Computed values

Formula & Symmetry & Case & Theory & Result \\
\hline
wurtzite aluminum nitride & P63mc, #186 & Sc–Zr complex (Sc(Al)–Zr(Al)), charge 0, spin 1/2, about C1 symmetry, nucleus: Al with 4 N at 1.88 to 1.89 Å, 5.31 Å from the atom with the most spin & HSE06 & quadrupole coupling eQVzz/h of ²⁷Al 1.63 MHz; field-gradient asymmetry η 0.52; net spin on the atom (in its Voronoi cell) 0.004 electrons; net s spin on the atom (in its PAW sphere) 0.002 electrons; net p spin on the atom (in its PAW sphere) 0.001 electrons \\
1T-HfS2 & P-3m1 & Li on Hf's site & r2SCAN+rVV10 with HSE06 band edges & transition level above valence band (-1/-3) 0.66 eV; transition level below conduction band (-1/-3) 1.19 eV \\